Within PBEsol+D3, a two-dimensional structure of BiSbSeTe$_{2}$ is found to have a formation energy of -0.1 eV per atom. Within DFT (r2SCAN), PdPtSr in P$\bar{4}$m2, #115 (m/n superlattice, m = 2, n = 2) is found to have a formation energy of -0.8 eV per atom. Within PET-OMat-S (machine-learned potential), MoN$_{2}$Ta in P$\bar{6}$m2, #187 is found to have a formation energy of -0.8 eV per atom. BiNaTe$_{2}$ in P3m1, #156 was studied in DFT-PBE, where its formation energy equals -0.4 eV per atom. Within PBE+D3(BJ), WVS2Te2 in P3m1 is found to have a formation energy of -0.6 eV per atom. Within RPBE, CuFe$_{2}$Ni$_{4}$Pt in P2/m, #10 (m/n superlattice, m = 1, n = 1) (remark: doubtful: it includes the strain energy of another functional's geometry) is found to have a formation energy of 0.0 eV per atom. A two-dimensional structure of MoSSe was studied in DFT (LDA) (remark: doubtful: it includes the strain energy of another functional's geometry), where its formation energy equals -0.9 eV per atom. Cu$_{2}$S$_{2}$Se$_{2}$SnZn in P$\bar{4}$, #81 (m/n superlattice, m = 2, n = 2) was studied in DFT-PBEsol, where its formation energy equals -0.4 eV per atom. A two-dimensional structure of MoTe$_{2}$ was studied in DFT (r2SCAN) (remark: doubtful: it includes the strain energy of another functional's geometry), where its formation energy equals -0.3 eV per atom. Al$_{2}$NbRu$_{4}$Ti in P4/mmm, #123 (m/n superlattice, m = 1, n = 1) was studied in DFT-PBE, where its formation energy equals -0.7 eV per atom. Cu$_{6}$N$_{2}$PdRh in P4/mmm, #123 (m/n superlattice, m = 1, n = 1) was studied in DFT-PBE, where its formation energy equals 0.2 eV per atom. orthorhombic S$_{2}$Si was studied in PBE+D3(BJ), where its formation energy equals -0.7 eV per atom. In experiments on it, the formation enthalpy is -250.6 kJ/mol (298 K).